According to DFT (r2SCAN), GaN(0001) with a Hf₅Ge₃ overlayer has an interfacial energy of 1.18 J m⁻².